Calculated properties

The (201) surface of Tm2Cu2Pb (P4/mbm) (slab: large) was studied in r2SCAN, where its adsorption energy of H2O calculated with the r²SCAN functional equals -1.01 eV, its adsorption energy of NH3 calculated with the r²SCAN functional equals -1.18 eV and its adsorption energy of H2O relative to that of NH3 at the r²SCAN level equals 0.17 eV. Within r2SCAN, a (101) slab of LiCuIrO4 (Imma) is found to have an adsorption energy of H2O calculated with the r²SCAN functional of -1.32 eV, an adsorption energy of NH3 calculated with the r²SCAN functional of -1.67 eV and an adsorption energy of H2O relative to that of NH3 at the r²SCAN level of 0.344 eV. Li3Ag7Sn2 (Fmmm) was studied in r2SCAN, where its adsorption energy of H2O calculated with the r²SCAN functional equals -0.67 eV, its adsorption energy of NH3 calculated with the r²SCAN functional equals -0.79 eV and its adsorption energy of H2O relative to that of NH3 at the r²SCAN level equals 0.115 eV. Within r2SCAN, a (10-10) slab of Ag5Pb2O6 (P-31m) is found to have an adsorption energy of H2O calculated with the r²SCAN functional of -0.86 eV, an adsorption energy of NH3 calculated with the r²SCAN functional of -1.03 eV and an adsorption energy of H2O relative to that of NH3 at the r²SCAN level of 0.162 eV. Within r2SCAN, a (010) slab of Ag8Sn3 (P21/m) (slab: large) is found to have an adsorption energy of H2O calculated with the r²SCAN functional of -0.24 eV, an adsorption energy of NH3 calculated with the r²SCAN functional of -0.46 eV and an adsorption energy of H2O relative to that of NH3 at the r²SCAN level of 0.218 eV. A (100) slab of calcium copper ruthenate (CaCu3Ru4O12) (Im-3) was studied in r2SCAN, where its adsorption energy of H2O calculated with the r²SCAN functional equals -0.99 eV, its adsorption energy of NH3 calculated with the r²SCAN functional equals -1.53 eV and its adsorption energy of H2O relative to that of NH3 at the r²SCAN level equals 0.534 eV. Within r2SCAN, a (10-10) slab of CaCu5-type LaCu5 (P6/mmm) is found to have an adsorption energy of H2O calculated with the r²SCAN functional of -0.89 eV, an adsorption energy of NH3 calculated with the r²SCAN functional of -0.81 eV and an adsorption energy of H2O relative to that of NH3 at the r²SCAN level of -0.082 eV. Within r2SCAN, Ba3Cu4Sb4 (C2/m) (remark: −0.76 eV on another face) is found to have an adsorption energy of H2O calculated with the r²SCAN functional of -0.99 eV.